Simulation summary

| Crystal | Space group | Theory | Result |
|---|---|---|---|
| monoclinic AgCuO4P | No. 14 | DFT-r2SCAN | electric field gradient (EFG) V_zz at silver nuclei -7.24 ×10²¹ V/m²; asymmetry parameter η of the Ag EFG tensor 0.80; electric field gradient (EFG) V_zz at copper nuclei -12.4 ×10²¹ V/m²; asymmetry parameter η of the Cu EFG tensor 0.35; absolute value of eQV_zz/h at the copper nucleus 66.0 MHz; highest ν_NQR(Cu) 33.6 MHz |
| Ho2Nb3Ge4 | Pnma | DFT-r2SCAN | Ho 5d partial density of states at the Fermi level per eV per Ho atom 0.24; Nb 4d partial density of states at the Fermi level per eV per Nb atom 0.64; Ge 4s partial density of states at the Fermi level per eV per Ge atom 0.005; Ge 4p partial density of states at the Fermi level per eV per Ge atom 0.096 |